Computed values

formula  system  method  remark  result
antipolar o-Hf0.5Zr0.5O2 (001) film (Pbca, freestanding, 6 cation layers thick)  indexing cell: 10.0 × 5.2 × 5.1 Å, cation order: alternating Hf/Zr planes, H2O coverage: 2 per 53 Å² cell on each face  LDA on r²SCAN+rVV10 geometries  not checked against measurements; sensitive to the arrangement of H  magnitude of the difference between its faces' vacuum levels 0.00 eV
free-standing HfO2 slab (parent phase: monoclinic P21/c, orientation: (111), cation layers: 5)  each surface carrying 1 added HF per 49 Å²  PBEsol on r²SCAN+rVV10 geometries  not checked against measurements; sensitive to the arrangement of H  magnitude of the difference between its faces' vacuum levels 0.00 eV
free-standing ZrO2 slab (parent phase: monoclinic P21/c, orientation: (010), cation layers: 6)  each surface carrying 4 added H2O per 27 Å²  HSE06 on r²SCAN+rVV10 geometries  not checked against measurements; some molecules are loosely bound and turn easily; sensitive to the arrangement of H  magnitude of the difference between its faces' vacuum levels 0.02 eV; change in ionisation energy from the bare film (from the bulk band edge, mean of both faces) -1.20 eV